1. 4H-SiC, P_Si-Be_Si associate, 4H polytype, charge 0, spin 1/2, on the hexagonal site of Si and the quasi-cubic site of Si, about C1 symmetry, nucleus: Si with 4 C at 1.86 to 1.90 Å, 1.86 Å from the atom with the most spin, the 3rd highest in isotropic coupling's size of 3 such: PBEsol on HSE06 geometries Voronoi spin population of the atom 0.006 electrons